Task: estimate the r2SCAN+rVV10 result for AcAsTe3S [P4/nmm].
Answer: density 6.86 g/cm³, cohesive energy 3.89 eV/atom and states at Fermi level 0.204 per eV per atom

Task: estimate the r2SCAN result for strontium thiocyanate [Immm].
Answer: density 2.32 g/cm³ and cohesive energy 5.16 eV/atom

Q: What does r2SCAN give for Na3TbCl6 [R3]?
A: The density is 2.80 g/cm³ and the energy above competing phases is -4 meV/atom.

Q: What does r2SCAN give for AgRhF4 [P2/m]?
A: The density is 5.59 g/cm³, the energy above competing phases is 52 meV/atom and the cohesive energy is 3.54 eV/atom.

Q: What does r2SCAN give for Li4PdH4 [P4/mmm]?
A: The density is 2.84 g/cm³, the energy above competing phases is 24 meV/atom, the cohesive energy is 2.64 eV/atom and the states at Fermi level is 0.09 per eV per atom.

Q: What does r2SCAN+rVV10 give for KBr2Cl [P2/m]?
A: The density is 2.80 g/cm³ and the cohesive energy is 2.42 eV/atom.

Task: estimate the r2SCAN+rVV10 result for TlCuZrSe3 [Cmcm].
Answer: density 7.04 g/cm³, energy above competing phases -24 meV/atom and cohesive energy 4.45 eV/atom

Task: estimate the r2SCAN result for Ca2Pd2NH [Pmmm].
Answer: density 5.32 g/cm³, energy above competing phases 167 meV/atom, cohesive energy 3.90 eV/atom and states at Fermi level 0.31 per eV per atom

Task: estimate the r2SCAN result for MnFeIr4 [P4/mmm].
Answer: density 17.83 g/cm³, energy above competing phases 58 meV/atom, cohesive energy 6.24 eV/atom and states at Fermi level 0.71 per eV per atom

Task: estimate the r2SCAN+D4 result for LiOH·H2O [C2/m].
Answer: density 1.57 g/cm³ and energy above competing phases -20 meV/atom
When it is measured, the density is 1.51 g/cm³ (293 K).

Task: estimate the r2SCAN+rVV10 result for Cs2MnSnCl6 [P4/mbm].
Answer: density 3.67 g/cm³, energy above competing phases 28 meV/atom and cohesive energy 3.48 eV/atom

Q: What does optB86b-vdW give for CHAsO [P3m1]?
A: The density is 4.14 g/cm³ and the energy above competing phases is 561 meV/atom.

Q: What does r2SCAN+rVV10 give for bismuth phosphate [P3221]?
A: The density is 5.60 g/cm³, the energy above competing phases is 35 meV/atom and the cohesive energy is 5.03 eV/atom.
Measurements on it find a density of 5.534 g/cm³ (ximengite, X-ray).

Task: estimate the r2SCAN result for NiCuGa [P4mm].
Answer: density 8.98 g/cm³, cohesive energy 3.99 eV/atom and states at Fermi level 0.402 per eV per atom

Q: What does r2SCAN give for antifluorite rubidium oxide?
A: The density is 4.04 g/cm³, the energy above competing phases is -129 meV/atom and the cohesive energy is 2.50 eV/atom.
Experiment gives it a density of 4 g/cm³ (cubic, 298 K) and a cohesive energy of 2.57 eV per atom.

Q: What does r2SCAN give for K2Al2Sb2O7 [P-3m1]?
A: The density is 3.64 g/cm³, the energy above competing phases is -44 meV/atom and the cohesive energy is 4.94 eV/atom.